Calculated properties

crystal  case  functional  remark  core-level C 1s binding-energy shift (relative to C bonded to H, 2 C and Hf in gaseous Hf(MeCp)2Me(OMe), a mean over 4 such atoms) [eV]
α-cristobalite SiO2(101) with 4.9 single silanols per nm²  C atom (in C13H17Hf; bonded to H, 2 C and Hf; one of 8 alike) of the adsorbed product of the step O-H* + Hf(MeCp)2Me(OMe) → O-Hf(MeCp)2Me* + MeOH, coverage 0.61 per nm²  PBEsol ΔSCF on r2SCAN+rVV10 geometries  not checked against measurements; the product may have lower forms  0.21